Simulation summary

formula  space group  case  functional  remark  result
ordered Sn0.5Ge0.5Te2  I-4  -  GGA-PBEsol  -  density 5.782 g/cc; ⟨d_NN⟩ 2.637 angstrom; unit-cell parameter a 5.933 angstrom; unit-cell parameter c 11.45 angstrom; avg. distance from Te to its 2 NNs 2.697 angstrom
WTi5Ge2Si2  Cmmm  -  r2SCAN+SOC  -  density of states N(E) averaged over approximately E_F ± 0.2 eV 0.716 states/eV per atom
AgAu2RhMg4  R-3m  Sn substitutional on Mg (next to 3 Ag, 4 Au, 6 Mg and 1 Rh), 1 in every 16 substituted  GGA-PBEsol  -  density of states N(E) averaged over approximately E_F ± 0.4 eV 0.305 states/eV per atom
AlAu3Ag4Cu  Cm  -  SG4  doubtful: it includes the strain energy of another functional's geometry  mixing enthalpy with respect to Cm Ag4Au4Al and Cm Cu4Ag4Al -17.29 meV/atom
PtAs  P-3m1  neutral As vacancy, 36-atom cell  r²SCAN  -  density of states N(E) averaged over approximately E_F ± 0.4 eV 0.395 states/eV per atom
Gd2GeO5  P21/c  -  DD-RSH-CAM  -  calculated largest eigenvalue gap in the neighborhood of the Fermi level 6.794 eV; calculated gap between the highest occupied and lowest unoccupied levels 6.794 eV; highest spin magnetic moment among all atomic sites 6.983 Bohr magnetons
FeOsP2  Pmc21  -  PBEsol+DMFT  -  long-time d-shell moment in the paramagnet (maximum over sites) 0.148 Bohr magnetons; largest equal-time local magnetic moment of any d shell 1.594 Bohr magnetons; QP mass enhancement 1.249
AlGaZn2Zr2  P-6m2  -  HSE  doubtful: it includes the strain energy of another functional's geometry  formation energy per atom -0.52 eV atom⁻¹
TaTiC  R3m  Hf substitutional on Ta (site 1 of 2), 1 in every 8 substituted  GGA-PBEsol  -  energy of substitution -0.13 eV
Hf6GaP2  P-62m  (10-10) surface, 18.5 Å film  HISS  -  workfunction 3.68 eV
GaCd4P7  P1  middle impurity pair  optB86b-vdW  doubtful: it includes the strain energy of another functional's geometry  pair interaction energy E_int (negative values indicate attraction) -0.206 eV
InGeGaTe3  P3m1  Si substitutional on Ga, 1 in every 4 substituted  LDA  doubtful  density of states N(E) averaged over approximately E_F ± 0.4 eV 0.364 states/eV per atom
Cu2Co3Y  P6/mmm  -  r²SCAN  -  unit-cell parameter a 4.856 angstrom; unit-cell parameter c 4.129 angstrom
AlCoMn2  F-43m  Ag substitutional on Mn (next to 4 Al and 4 Mn), x_Ag = 25%  optB88-vdW  doubtful: the moment doesn't fit the electron count, so bands are partly filled on this k-mesh  calculated gap between the highest occupied and lowest unoccupied levels 0.000 eV
Ge2BiSb3Te8  Cm  Pb substitutional on Sb (site 2 of 3), 1 in every 9 substituted  rVV10  -  energy of substitution -0.33 eV
MgPt8  I4/mmm  -  GGA-PBEsol  -  formation energy per atom -0.26 eV atom⁻¹
SrVCoP2  I-4m2  -  r²SCAN  -  calculated E_gap 0.00 eV
NiCo2Ru  P-6m2  -  GGA-PBEsol  -  C12 185.2 GPa; C13 148.0 GPa; C33 436.2 GPa; C44 107.8 GPa; highest spin magnetic moment among all atomic sites 1.325 Bohr magnetons; ν_VRH 0.290
Sc7Si2Te2  Imm2  Al substituting for Si, 1 in 6  r²SCAN  -  density of states N(E) averaged over approximately E_F ± 0.4 eV 0.897 states/eV per atom
Ir2TaTi  P4/mmm  -  HSE  -  calculated E_gap 0.00 eV
Cu2BaSb2Se6  P-1  -  HISS  -  calculated direct gap E_g,dir 1.663 eV
AuRbS2  Cmcm  (100) face, 5.7 Å thick layer  GGA-PBEsol  -  ionisation energy 4.01 eV
Cu3Pt2  P42/m  neutral Pt vacancy, supercell of 40 atoms  GGA-PBEsol  -  density of states N(E) averaged over approximately E_F ± 0.4 eV 0.638 states/eV per atom
L12 PuPd3  Pm-3m  (111) surface, 7.0 Å film  r²SCAN  -  workfunction 4.14 eV